Calculated properties

Compound; Symmetry; Theory; Excess of the least direct gap over the band gap by HSE06 with spin-orbit coupling [eV]; Narrowing of HSE06's band gap by spin-orbit coupling [eV]
SrAg2SiSe4; I222, no. 23; HSE06 with spin-orbit coupling; 0.37; 0.00
Cu2GeI4; P-3m1, no. 164; HSE06 with spin-orbit coupling; 0.00; 0.34
chalcopyrite BeSiAs2; -; HSE06 with spin-orbit coupling; 0.00; 0.10
Y2Bi4O8Te; P42/mcm, no. 132; HSE06 with spin-orbit coupling; 0.00; 0.39
PbSiC2; I-42d; HSE06 with spin-orbit coupling; 0.00; -0.01
PdPtS4; P21/c; HSE06 with spin-orbit coupling; 0.76; 0.03
copper gold iodide (Cu3AuI4); P-43m, no. 215; HSE06 with spin-orbit coupling; 0.00; 0.23
Zn3BePoTe3; R3m; HSE06 with spin-orbit coupling; 0.00; 0.79
rubidium copper palladium selenide (RbCuPdSe5); P21/m, no. 11; HSE06 with spin-orbit coupling; 0.08; 0.01
lutetium bismuth hafnium oxide (Lu2Bi2Hf3O12); P-1, no. 2; HSE06 with spin-orbit coupling; 0.17; 0.51
silver scandium telluride (AgScTe2); P-3m1, no. 164; HSE06 with spin-orbit coupling; 0.82; 0.30
CaBi2O5; Pbca; HSE06 with spin-orbit coupling; 0.00; -0.02
sodium copper magnesium telluride (NaCuMgTe2); P3m1, no. 156; HSE06 with spin-orbit coupling; 0.00; 0.17
Ag2HgGeSe4; I-4; HSE06 with spin-orbit coupling; 0.00; 0.10
Sr4As2O; I4/mmm, no. 139; HSE06 with spin-orbit coupling; 0.06; 0.08
nickel hafnium sulfide (NiHf2S4); P-3m1, no. 164; HSE06 with spin-orbit coupling; 0.00; 0.01